First-principles data

We ran optB88-vdW//rev-vdW-DF2 on the reaction CCHCHCHC(C)CHC* → CCHC(C)CHCHCC* + H* on Ru(0001) precovered with 2.0 CN per nm² (1.02 nm² cell) (remark: the same calculation in rev-vdW-DF2 missed its lab check on clean surfaces' barriers) and found that its barrier height from the adsorbed reactant to the transition state is 1.57 eV, its E$_{TS}$ − E(separately adsorbed products) is 1.03 eV and its ΔE$_a$,app (covered − clean), with gas-phase reference states is 0.28 eV.

We ran optB88-vdW//rev-vdW-DF2 on the reaction CH3C(O)CHC(CH2)O* → CH2C(O)CHC(CH2)O* + H* on Mo(321) (remark: the same calculation in rev-vdW-DF2 missed its lab check) and found that its barrier height from the adsorbed reactant to the transition state is 0.60 eV.